With SevenNet-l3i5 (machine-learned potential), we obtain for tetragonal Mg2Co2Ge (P4/mbm) a C44 of 36.22 GPa, a polycrystalline Poisson's ratio ν (Hill average) of 0.368, an isotropic aggregate VP of 4.910 km/s, a shear sound speed (polycrystalline) of 2.246 km/s and a Debye temperature (elastic) of 305.7 K.

With r2SCAN meta-GGA, we obtain for W2B (I4/mcm) a theoretical electronic band gap of 0.0 eV. When it is measured, the band gap is 0 eV (a metal, no gap).

With r2SCAN+D3(BJ), we obtain for rhombohedral ordered MgSn0.5Ge0.5S3 (R3) a volume of 20 Å³ per atom.

Calculations on NaLaTi2O6 (P4/mmm) (at 7.5 GPa) with B3LYP yield a theoretical electronic band gap of 3.8 eV.